Simulation summary

crystal  case  method  remark  energy of the final state relative to the neutral passivated site alone and a hole at the valence edge of Si0.75Ge0.25 [eV]
threefold-coordinated Si with a dangling bond and three Si neighbours near the interface of SiO2 with Si0.75Ge0.25(001) pseudomorphically strained to Si  0.8 Å into the Si0.75Ge0.25 from interface 2, total charge +1, reaction: Si-H → bare Si + H in a nearby bond  HSE06  one path at one site in one model; the products have a lower arrangement; this method missed its lab check  1.86